First-principles data

compound, space group, system, functional, remark, result
Ir5InGa4 intermetallic, P4/mmm, "(110) surface, 6.3 Å film", vdW-DF2, -, density of electronic states g(E) within roughly 0.2 eV on either side of the Fermi level 0.579 states/eV per atom
bcc Ta, -, -, SCAN+rVV10, -, density of electronic states g(E) within roughly 0.2 eV on either side of the Fermi level 1.350 states/eV per atom; avg. Fermi velocity vF 6.046 10⁵ m/s
Rh2AgGa2 intermetallic, P4/mbm, "(100) surface, 10.6 Å film", r2SCAN+D3(BJ)-ATM, -, density of electronic states g(E) within roughly 0.2 eV on either side of the Fermi level 0.430 states/eV per atom
PtAl4Ge (platinum aluminum germanide), P4/mmm, "(101) surface, 6.9 Å film", HSE06, -, density of electronic states g(E) within roughly 0.2 eV on either side of the Fermi level 0.161 states/eV per atom
Nb3S4 (niobium sulfide), P-3m1, "two-dimensional (2D) nanosheet, 1 layer", rVV10, -, density of electronic states g(E) within roughly 0.2 eV on either side of the Fermi level 0.292 states/eV per atom
WIrRh intermetallic, P21/m, "(010) surface, 10.8 Å film", mBEEF, -, density of electronic states g(E) within roughly 0.2 eV on either side of the Fermi level 0.993 states/eV per atom
Nb3In intermetallic, P4/mmm, -, r2SCAN+SOC, -, density of electronic states g(E) within roughly 0.2 eV on either side of the Fermi level 0.599 states/eV per atom
Pt7ZnSi2 (platinum zinc silicide), I4/mmm, -, HSE06, -, density of electronic states g(E) within roughly 0.2 eV on either side of the Fermi level 0.298 states/eV per atom
ScRhCuAl, F-43m, "(110) surface, 6.5 Å film", LDA, -, density of electronic states g(E) within roughly 0.2 eV on either side of the Fermi level 0.643 states/eV per atom
CoNi, P-6m2, "(11-20) surface, 7.3 Å film", PBEsol, -, density of electronic states g(E) within roughly 0.2 eV on either side of the Fermi level 1.428 states/eV per atom; spin polarization around the Fermi energy -73.50 %; max. atomic spin moment ms 1.971 Bohr magnetons
Ni2CuIn2, P-3m1, -, r2SCAN, -, density of electronic states g(E) within roughly 0.2 eV on either side of the Fermi level 0.564 states/eV per atom
IrPtNi2Al4 intermetallic, I4mm, "(100) surface, 4.1 Å film", HSE06, -, density of electronic states g(E) within roughly 0.2 eV on either side of the Fermi level 0.421 states/eV per atom
AgSn5 intermetallic, Cmmm, "(010) surface, 14.7 Å film", MS-B86bl, doubtful, density of electronic states g(E) within roughly 0.2 eV on either side of the Fermi level 0.460 states/eV per atom
Zr5AgIn4 intermetallic, P4/mmm, "(110) surface, 8.8 Å film", HSE06, -, density of electronic states g(E) within roughly 0.2 eV on either side of the Fermi level 0.875 states/eV per atom
AuGeTe4, -, "(100)-oriented slab, about 10 Å thick (on the ordered crystal's own axes)", optB88-vdW, -, density of electronic states g(E) within roughly 0.2 eV on either side of the Fermi level 0.631 states/eV per atom
LaNiGe (lanthanum nickel germanide), P63/mmc, "(11-20) surface, 4.1 Å film", HSE06, -, density of electronic states g(E) within roughly 0.2 eV on either side of the Fermi level 1.188 states/eV per atom
Nb2PtAl3 intermetallic, P63/mmc, "(10-10) surface, 4.5 Å film", r2SCAN, -, density of electronic states g(E) within roughly 0.2 eV on either side of the Fermi level 0.932 states/eV per atom
MnFe2PdNi2 intermetallic, P4mm, "(110) surface, 3.7 Å film", r2SCAN, -, density of electronic states g(E) within roughly 0.2 eV on either side of the Fermi level 0.714 states/eV per atom; max. atomic spin moment ms 4.130 Bohr magnetons
CaMgCu intermetallic, P-62m, "(10-10) surface, 19.5 Å film", PBEsol, doubtful, density of electronic states g(E) within roughly 0.2 eV on either side of the Fermi level 0.583 states/eV per atom
CaNbB4 (calcium niobium boride), -, "(11-20)-oriented slab, about 8 Å thick, with Ba for the outermost Ca", r2SCAN, -, density of electronic states g(E) within roughly 0.2 eV on either side of the Fermi level 0.364 states/eV per atom
Co4Ni3 intermetallic, P63/m, "(0001) surface, 5.9 Å film", r2SCAN, -, density of electronic states g(E) within roughly 0.2 eV on either side of the Fermi level 0.948 states/eV per atom; spin polarization around the Fermi energy -72.88 %; max. atomic spin moment ms 2.027 Bohr magnetons
Ti4NiAl7 intermetallic, Immm, "(001) surface, 12.0 Å film", r2SCAN, -, density of electronic states g(E) within roughly 0.2 eV on either side of the Fermi level 0.656 states/eV per atom
BaAuSn intermetallic, P-6m2, "(11-20) surface, 12.2 Å film", SG4, -, density of electronic states g(E) within roughly 0.2 eV on either side of the Fermi level 0.611 states/eV per atom
CaZn3Al intermetallic, I4mm, "(100) surface, 6.2 Å film", r2SCAN+D3(BJ), -, density of electronic states g(E) within roughly 0.2 eV on either side of the Fermi level 0.588 states/eV per atom